Compound  Case  Method  Remark  Saddle-point energy with respect to the gaseous reactant [eV]
elementary step N2H4* ⟶ NH2NH* + H* on a Ru(10-15) surface precovered with 4-isopropyltoluene at 0.6 nm⁻²  1.69 nm² cell, cymene: p-cymene  RPBE//rev-vdW-DF2  the search may have missed a lower arrangement of the layer; any barrier to entering the layer is left out  -0.22